Calculated properties

cinnabar (HgS) (space group P3221), +1.6% biaxial strain in the (11-20) plane, other dimensions held
functional: HSE06+D3(BJ)
calculated energy band gap: 2.25 eV
measured: unstrained HgS (red HgS, P3121): band gap 2.1 eV

cubic Bi3FeO (space group No. 221), fixed Bi3GaO cell
functional: DFT-LDA
calculated energy band gap: 0.00 eV

trigonal SnGe8Si3 (space group No. 156)
functional: HSEsol
calculated energy band gap: 0.17 eV

trigonal Ca2Ga2Se5 (space group No. 164), fixed Ca2Al2Se5 cell
functional: M06-SX
calculated energy band gap: 1.21 eV